Calculated properties

Crystal & Space group & System & Method & Remark & Result \\
\hline
alpha-Al2O3 & R-3c & Mo on Al's site, in its lowest form at each charge & DD-r2SCAN & not checked against measurements & charge-state transition level (0/1−) referenced to the VBM 7.94 eV; shift per unit pressure of the (0/-1) defect level measured from the valence band edge, E_T − E_V 11 meV/GPa; pressure coefficient of the depth of the (0/-1) charge transition level below the conduction band edge 39 meV/GPa \\
(2×1)-reconstructed Si(100) with one H on every dimer atom after H→I exchange of 0.8 per nm² & - & cell area 1.18 nm² & HSE06//r2SCAN+rVV10 & r2SCAN+rVV10 missed its lab check on level shifts & E_VBM − E_vac for the upper half of the slab -5.67 eV; LUMO level of the upper half of the slab relative to vacuum -3.81 eV \\
clean Ge(001)-(2×1) apart from the reaction site & - & reaction Cl* + H* → HCl(g) (recombinative desorption) at the two atoms of one dimer (Ge-Cl and Ge-H), surface supercell of 2.56 nm² & RPBE//r2SCAN+rVV10 & not checked against measurements & ΔE to the non-interacting products (reaction energy) 1.29 eV; reaction energy ΔE before by-product desorption, products adsorbed 1.34 eV; energy cost of desorbing the gaseous product from the surface -0.06 eV \\
a-InGaZnO₄ model prepared by cooling at 3 K/ps & - & Zn atom (bonded to 4 O; 3.86 Å from the defect) at an O vacancy holding one H (charge +1; as H on metal; the missing O was bonded to 2 Ga and 2 Zn; nearest metals Zn at 1.6 Å, Zn at 2.2 Å, Ga at 2.3 Å, Ga at 2.6 Å and Ga at 3.5 Å) & r²SCAN & not checked against measurements; a learned potential made the glass; without the cell's charged background, about 0.2 eV higher per unit of positive charge; with the core hole its sign may differ & ΔE_B(Zn 1s, initial state) with respect to the pristine-film Zn average 0.04 eV; initial-state zinc 1s core-electron binding energy minus that of the same atom without the defect -0.20 eV \\
WOF₂(ads) → WF₂(ads) + O(ads) on the W(110) surface & - & - & harmonic transition-state theory on r2SCAN+rVV10//rev-vdW-DF2 & the same calculation in rev-vdW-DF2 missed its lab check on barriers; the barrier may be too low, as DFT didn't follow the whole path & log10 of the forward rate coefficient in s⁻¹ at 200 °C 9.8; log10 of the forward rate coefficient in s⁻¹ at 300 °C 10.3; log10 of the forward rate coefficient in s⁻¹ at 400 °C 10.6; log10 of the reverse rate coefficient in s⁻¹ per surface site at 300 °C, for unit coverages of the reacting species 3.8; log10 of the reaction probability per gas-surface collision at 300 °C 0.0 \\
cubic La₄Pb₃ & I4̄3d & r2SCAN-optimized geometry & HSE & its Fermi surface is small, so slight doping could change this greatly; it has a gap, or nearly one, in some functional, so may be no metal & v_F (Fermi-surface average) 4.24 ×10⁵ m/s \\
CH adsorbed on Ir(111) precovered with 9.7 F per nm² & - & 1.03 nm² cell & rev-vdW-DF2 & - & smallest bond length between C of the adsorbate and Ir of the surface 2.00 angstrom; C–H bond length in the adsorbate 1.10 angstrom \\
cubic Al & Fm3̄m & Pb solute atom at an Al lattice site, coherent TB on (111), & r2SCAN (VASP) & not checked against measurements & segregation energy at the site closest to the fault plane (negative = bound) -0.118 eV \\
O vacancy in the interface region of SiO₂ on Si(001), model 2 & - & 0.3 Å into the amorphous SiO2 from interface 1, total charge +1, reaction: among the atoms of Si-H-Si, a step that breaks Si-H and forms Si-Si and O-H & r2SCAN + harmonic transition-state theory & one path at one site in one model; a more direct path may be much lower; only H's modes are counted; no tunnelling; not checked against measurements & deuterium kinetic isotope effect (k_H/k_D) on the forward rate constant at 125 °C 3.1; deuterium kinetic isotope effect (k_H/k_D) on the forward rate constant at 400 °C 2.0; reverse H/D kinetic isotope effect at 125 °C 4.7; reverse H/D kinetic isotope effect at 400 °C 2.4 \\
SiCl₂CH₃* -> SiClCH₃* + Cl* on IrSi(011) with Si termination, in the b < a < c setting & - & - & optB88-vdW//rev-vdW-DF2 & not checked against measurements & Δ_rE for separately adsorbed species -0.55 eV \\
HfO₂(1̄11) (monoclinic, fluorinated surface, 18.3 F/nm²) & - & ligand transfer F* + HI → I* + HF, which hands I to a top Hf atom (originally bonded to 5 F and 3 O), cell area 1.31 nm² & r2SCAN+rVV10 & the starting site has a lower form; the surface is metastable, as it has a lower form & ΔE_ZPE for the barrier measured from the adsorbed state 0.08 eV; ZPE correction to the transition-state energy (vs. separated reactants) 0.12 eV; change in zero-point energy on adsorption, before reaction 0.04 eV; reaction ZPE change, ΔZPE_rxn (separated products minus separated reactants) 0.06 eV \\
OH-terminated amorphous SiO₂ (4.1 OH nm⁻²) & - & pyridine adsorbed, surface cell area 1.45 nm², p = 10 Pa & transition-state theory on optB88-vdW//r2SCAN+rVV10 & not checked against measurements; one patch of a glass that a learned potential made; the slab has a lower form & log10(θ) at adsorption-desorption equilibrium for the intact molecule, 250 °C, reactions ignored -0.6 \\